We ran DFT-PBE on Pd substituting for Ag (6-fold site) in Sr2Ag5Zn5 [P6mm] (6.67% Pd) (remark: doubtful) and found that its density of states within about 0.4 eV of the Fermi level is 0.423 states/eV per atom. When gallium-site lead (2-fold site) in Ga5Pd [I4/mcm] (1 in 20) is calculated with DFT-r2SCAN, the density of states within about 0.4 eV of the Fermi level is 0.234 states/eV per atom. We ran DFT-PBE on neutral interstitial oxygen in AlB2-type B2Y [P6/mmm] (24-atom cell) and found that its density of states within about 0.4 eV of the Fermi level is 0.286 states/eV per atom. We ran DFT-r2SCAN on Ti4TeS3 [P-6m2] and found that its density of states within about 0.4 eV of the Fermi level is 0.683 states/eV per atom. When a neutral tin vacancy (site 1 of 2) in ε-AuSn2 (24-atom cell) is calculated with DFT-PBEsol, the density of states within about 0.4 eV of the Fermi level is 0.386 states/eV per atom. When CHf5N5Ta [P3m1] is calculated with r2SCAN+D3(BJ)-ATM, the density of states within about 0.4 eV of the Fermi level is 0.269 states/eV per atom. When R8 Ge [R-3] is calculated with DFT-PBE, the density of states within about 0.4 eV of the Fermi level is 0.163 states/eV per atom. When aluminum-site mercury in AlAs3Ni4 [P-6m2] (1 in 4) is calculated with DFT-PBE, the density of states within about 0.4 eV of the Fermi level is 0.545 states/eV per atom. When carbon-site phosphorus in cubic CV (1 in 16) is calculated with DFT-r2SCAN, the density of states within about 0.4 eV of the Fermi level is 0.498 states/eV per atom. When Al3Co4Fe [Im-3m] is calculated with DFT-PBE (remark: doubtful: the average over energy may be far from the value at the Fermi level itself, and can even change the other way), the density of states within about 0.4 eV of the Fermi level is 0.473 states/eV per atom and the spin polarisation near the Fermi level is 29.77 %. When a neutral niobium vacancy in Cr3Si-type AlNb3 (32-atom cell) is calculated with SCAN, the density of states within about 0.4 eV of the Fermi level is 1.078 states/eV per atom. We ran DFT-PBEsol on a neutral bismuth vacancy in BiIn2 [P63/mmc] (36-atom cell) and found that its density of states within about 0.4 eV of the Fermi level is 0.472 states/eV per atom. When Hf2SiAs3 [P-4m2] is calculated with DFT-PBEsol, the density of states within about 0.4 eV of the Fermi level is 0.285 states/eV per atom. When RhZr2 [I4/mcm] is calculated with DFT-PBEsol, the density of states within about 0.4 eV of the Fermi level is 1.250 states/eV per atom. When Ta2Nb3WC6 [C2/m] is calculated with DFT-r2SCAN, the density of states within about 0.4 eV of the Fermi level is 0.349 states/eV per atom. When Cl substituting for S (next to 2 Sn and 1 Ta) in TaSnS2Se2 [Pm] (1 in 8) is calculated with r2SCAN+D3(BJ), the density of states within about 0.4 eV of the Fermi level is 0.295 states/eV per atom.